- Sc3ZnAl3Ge2 (P31m, #157), Si_Ge defect, 1 in 6: r2SCAN lattice parameter along the a axis 6.790 Å, c 3.941 Å, doped-site bond distance d_avg, averaged over the 9 nearest neighbours 2.758 Å, volumetric strain based on volume per atom -0.410 %
- L12 TiPd3, Co_Pd defect, 1 in 24: r2SCAN lattice parameter along the a axis 3.881 Å, doped-site bond distance d_avg, averaged over the 12 nearest neighbours 2.691 Å, volumetric strain based on volume per atom -0.946 %
- ordered CuIn0.5Al0.5Se2 (Fmm2, #42): r2SCAN lattice parameter along the a axis 8.053 Å, b lattice parameter 8.051 Å, c 11.35 Å, mass per unit volume 5.278 g/cc, mean nearest-neighbor separation 2.438 Å, mean In–neighbor distance (4 nearest neighbors) 2.618 Å
- Fe2Pt5Ni3 (P4/mmm, #123): r2SCAN lattice parameter along the a axis 2.714 Å, c 18.24 Å, mass per unit volume 15.61 g/cc, mean nearest-neighbor separation 2.638 Å, shortest nearest-neighbor distance 2.613 Å
- α-SrUO4: HSE06 lattice parameter along the a axis 3.912 Å, c 18.38 Å, mass per unit volume 7.968 g/cc, mean nearest-neighbor separation 2.159 Å, shortest nearest-neighbor distance 1.938 Å; vs measured: a = 3.99, c = 18.37 Å
- W3VS7Se (P3m1, #156): r2SCAN+D3(BJ) lattice parameter along the a axis 3.185 Å, c 24.74 Å
- ringwoodite (Mg2SiO4), C_O defect, 1 in 32: HSE06 lattice parameter along the a axis 8.093 Å, average distance from the impurity site to its closest neighbour 1.815 Å, volumetric strain based on volume per atom 1.220 %
- CaIn2SnTe4 (P2/m): r2SCAN lattice parameter along the a axis 7.726 Å, b lattice parameter 4.434 Å, c 7.808 Å
- ZrGeSeTe3 (Cmc21, #36), Cl_Se defect, 1 in 6: r2SCAN+D3(BJ) lattice parameter along the a axis 3.927 Å, b lattice parameter 16.78 Å, c 10.55 Å, doped-site bond distance d_avg, averaged over the 3 nearest neighbours 2.741 Å, volumetric strain based on volume per atom -0.683 %
- Hf3P (Cmcm, #63): r2SCAN lattice parameter along the a axis 3.503 Å, b lattice parameter 10.37 Å, c 8.427 Å, mass per unit volume 12.30 g/cc, mean nearest-neighbor separation 2.677 Å, shortest nearest-neighbor distance 2.652 Å
- K2NaInBr4 (P2/m), Pb substituting for In, 1 in 4: HSE06 lattice parameter along the a axis 7.855 Å, b lattice parameter 4.603 Å, c 8.283 Å, doped-site bond distance d_avg, averaged over the 6 nearest neighbours 3.298 Å, volumetric strain based on volume per atom 0.146 %
- ZrVO4 (C2/m, #12), F_O defect (site 2 of 4), 6.25% F: HSE06 lattice parameter along the a axis 12.74 Å, b lattice parameter 3.862 Å, c 6.715 Å, average distance from the impurity site to its closest neighbour 2.008 Å, volumetric strain based on volume per atom 0.857 %